AM05 run on AlCo2Ta2 (P4/mbm), (100) surface plane, 6.8 Å film (remark: doubtful: it includes the strain energy of another functional's geometry) finished: surface energy = 3.04 J/m²
r2SCAN+rVV10 run on PdNi2Ge2 (Pm) finished: volume = 13.2 Å³ per atom
PBEsol run on CdPb2STe2 (P-3m1), (10-10) surface plane, 11.3 Å film finished: calculated smallest direct gap = 0.193 eV
HSE06 run on Sc2GeSb2Te7 (P-3m1), neutral Ge-on-Sb antisite, 36-atom cell finished: calculated widest gap near the Fermi level = 0.472 eV, calculated gap between filled and empty levels = 0.000 eV
HSE06 run on Mo6Nb (R-3), neutral Mo-on-Nb antisite, 35-atom cell, Nb-rich (remark: doubtful: it includes the strain energy of another functional's geometry) finished: formation energy = 0.38 eV
PBEsol run on Ti3Cu2 (I4/mmm), (101) surface, 12.0 Å film finished: work function = 3.66 eV
WC run on TiNbAu (P4/nmm), neutral Au-on-Nb antisite, 24-atom cell finished: density of states within about 0.4 eV of the Fermi level = 0.813 states/eV per atom
PET-OMat-S (machine-learned potential) run on AuMgBa2 (R3m), (11-20) surface plane, 9.5 Å film finished: surface energy = 0.31 J/m²
GW (G0W0 from PBEsol) run on Ti5Pt5Ge2Si3 (Imm2), Hf substituting for Ti (site 1 of 3), 10% Hf finished: calculated widest gap near the Fermi level = 1.359 eV, calculated gap between filled and empty levels = 1.359 eV
HISS run on BiPdBaSb (P21/m), neutral native Pd interstitial, 32-atom cell finished: density of states within about 0.4 eV of the Fermi level = 0.304 states/eV per atom
PBEsol run on InRh2Hf2 (P4/mbm), (100) surface plane, 7.5 Å film (remark: doubtful) finished: density of states within about 0.2 eV of the Fermi level = 0.766 states/eV per atom
MS0 run on RhAgGeS4 (Imma), As at the S position (next to 1 Ag, 1 Ge and 2 Rh), 1 in 16 (remark: doubtful: the moment doesn't fit the electron count, so bands are partly filled on this k-mesh) finished: net spin moment of the cell = 0.555 μB, largest spin moment on one atom = 0.088 μB
HSEsol run on Ti3Hf2CN4 (I4mm), (110) surface plane, 4.4 Å film (remark: doubtful: it includes the strain energy of another functional's geometry) finished: surface energy = 1.80 J/m²
r2SCAN+D3(BJ) run on NbSe2IBr (P-1), isolated sheet, 1 layer finished: ionization energy = 5.44 eV
r2SCAN+rVV10 run on Al3NiPt2 (P-4m2) finished: density of states within about 0.4 eV of the Fermi level = 0.473 states/eV per atom
r2SCAN run on In2Pd (I4/mcm), (100) surface plane, 6.5 Å film finished: surface energy = 0.85 J/m²